| Formula | Space group | System | Method | E_vac − EF [eV] |
|---|---|---|---|---|
| ScZr4N4(001) surface | I4/m, #87 | 4.5-Å-thick slab | r²SCAN | 2.49 |
| Hf2S3Te | C2/m, #12 | isolated sheet, 4-layer-thick film | rVV10 | 5.08 |
| BaCd | - | (110) thin film, t ≈ 9 Å, outermost Ba atoms replaced with Y | LDA | 3.60 |
| CdAs2(010) surface | Pna2_1, #33 | 8.5-Å-thick slab | GGA-PBEsol | 4.83 |